| Compound | System | Theory | Work function at an adsorbate density of 0.8 nm⁻² [eV] | Mean Bader charge per adsorbate at 0.8 per nm² [e] | Work function at an adsorbate density of 1.6 nm⁻² [eV] | Mean Bader charge per adsorbate at 1.6 per nm² [e] | Work function at an adsorbate density of 2.5 nm⁻² [eV] | Mean Bader charge per adsorbate at 2.5 per nm² [e] |
|---|---|---|---|---|---|---|---|---|
| CH2CHCH2-covered Co/Si-terminated CoSi2(110) | slab cell with a surface area of 1.21 nm² | rev-vdW-DF2 | 4.57 | -0.85 | 4.35 | -0.70 | 4.09 | -0.71 |